Calculations on Al₁₅As₄P₁₂Si (Imm2) with DFT-HSE06 (remark: doubtful) yield a max. atomic spin moment ms of 0.000 μ_B.

Calculations on a Cu_Zn center in AuCsTe₂Zn (C2/m) (1 out of 6) with DD-r2SCANH yield a calculated maximum gap around the Fermi energy of 1.668 eV, a total spin magnetic moment of the cell of 1 μ_B and a max. atomic spin moment ms of 0.229 μ_B.